DFT results

According to rev-vdW-DF2, rhombohedral CsNa$_{2}$Au$_{3}$Bi$_{2}$ (R-3m) (remark: doubtful: it relaxed to a cell whose proportions differ from the given one's by over 8%) has a formation energy of -0.31 eV per atom.
At the hybrid DFT (HSE06) level, CsCaI3 (Cmcm) shows a theoretical band gap of 4.61 eV.
At the GW (G₀W₀@r2SCAN) level, Ba4SbCl5 (Immm) shows a theoretical smallest direct gap of 2.695 eV.
According to SCAN, tetragonal NaGaGeS$_{4}$ (I-4) has an electron effective mass of 0.48 electron masses.
At the WC level, tetragonal Ni$_{2}$GaSi (P4/mmm) shows a density of states within about 0.2 eV of the Fermi level of 0.240 states/eV per atom and a mean Fermi velocity of 7.817 10⁵ m/s.
According to hybrid DFT (HSE06), Cs2GeP2 (Ibam) (-2.4% biaxial strain in the (100) plane) has a theoretical smallest direct gap of 2.421 eV, an energy relative to the unstrained cell of 6.919 meV/atom and a mean in-plane stress, positive in tension of -1.360 GPa.
According to SCAN+rVV10, tetragonal In$_{6}$P$_{5}$As (P-4m2) has a hole mass (harmonic mean over directions) of 0.136 m_e.
According to DFT-LDA, tetragonal CuAgB$_{2}$S$_{4}$ (I-4) has a mean electronic relative permittivity of 8.237, a long-wavelength refractive index (mean over directions) of 2.870 and a birefringence (extraordinary less ordinary index) of -0.112.